Simulation summary

theta-alumina in C2/m, (F_O–Hf_Al) defect complex, charge -1, spin 1/2, on the O site with 3 Al at a mean 1.83 Å and the Al site with 6 O at a mean 1.93 Å, about C1 symmetry, nucleus: Al with 3 O at 1.80 to 1.89 Å, 2.8 Å from the atom with the most spin by HSE06 (remark: the isotropic part lacks core polarization) => smallest-magnitude principal value of the ²⁷Al hyperfine tensor -4.02 MHz, intermediate-magnitude principal value of the ²⁷Al hyperfine tensor 5.96 MHz, largest-magnitude principal component of A(²⁷Al) 36.5 MHz